Computed values

Formula; Symmetry; System; Method; Result
Ir8Rh; -; (100) thin film, ≈8-Å-thick layer, film plane {110} in the underlying cubic frame; LDA+SOC; average DOS within approximately ±0.2 eV of the Fermi level 1.145 states/eV per atom
W5Ag; -; (010) film, about 14 Å thick ({100} on the underlying cubic axes), with Ta for the outermost W; HSE12s; vacuum work function 4.38 eV
BFeY; P4/nmm, No. 129; -; PBEsol+DMFT; "largest paramagnetic-state d-shell local moment at long times 0.446 μB; max. d-shell μ_inst 1.766 μB; quasiparticle mass enhancement 1/Z 1.334"
MoPt8; I4/mmm; (100) surface, 8.3 Å film; SCAN+rVV10; average DOS within approximately ±0.2 eV of the Fermi level 1.008 states/eV per atom